First-principles data

DD-r2SCANH with spin-orbit coupling predicts that CsSnH3 (R3m) has a calculated E_gap of 2.43 eV.
r2SCAN gives cubic NbHfBa₂O₆ (No. 225) a calculated E_gap of 0.00 eV.
HSE06 predicts that orthorhombic In₄BaSe₇ (No. 31) has a calculated E_gap of 2.12 eV.
r2SCAN predicts that Li2Ni6RhH9 (Immm) has a calculated E_gap of 0.00 eV.
r2SCAN predicts that orthorhombic gold monosulfide (No. 74) has a calculated E_gap of 1.14 eV.
r2SCAN gives orthorhombic Zr₈Li₃N₁₂ (No. 65) a calculated E_gap of 0.00 eV.
HSE06 gives PdTi3O7 (P21/m) a calculated E_gap of 3.27 eV.
DD-r2SCANH with spin-orbit coupling predicts that rhombohedral NbScMg₂O₆ (No. 146) has a calculated E_gap of 6.35 eV.
HSE06 gives monoclinic diphosphorus trisulfide (No. 13) a calculated E_gap of 2.82 eV.
HSE06 predicts that hexagonal AgLaO₂ (No. 194) has a calculated E_gap of 4.24 eV.
HSE06+D3 predicts that monoclinic thionyl difluoride (No. 8) has a calculated E_gap of 6.95 eV.
HSE06 with spin-orbit coupling predicts that monoclinic Zn₂CdBeP₄ (No. 4) has a calculated E_gap of 1.13 eV.